We ran ωB97M-V//r2SCAN+rVV10 on SiH4 adsorbed on bare monoclinic HfO2(001) (coverage 0.95 per nm², reacted: split into SiH3 (on Hf and O) and H (on Hf), 1 Si-H bond opened) (remark: not checked against measurements; the surface is metastable, as it has a lower form; other products may be lower) and found that its reactive adsorption energy E_ads vs. gas-phase adsorbate (more negative = stronger binding) is -2.03 eV. We ran DFT (r2SCAN) on a Zn atom (neighbours O at 1.85, 1.85 and 2.13 Å; nearest metal In at 3.23 Å; 1.99 Å from the defect) at an O vacancy (charge +2; the missing O was bonded to 2 In and 1 Zn; nearest metals Zn at 2.0 Å, In at 2.0 Å, In at 2.6 Å, Ga at 3.1 Å and Ga at 3.2 Å) in a-InGaZnO4 (cooling rate 270 K/ps) (remark: such values missed their lab check; a learned potential made the glass; the sign means little, as η is near 1) and found that its ⁶⁷Zn quadrupole coupling C_Q (eQV_zz/h) is -49.4 MHz and its η_Q is 0.94.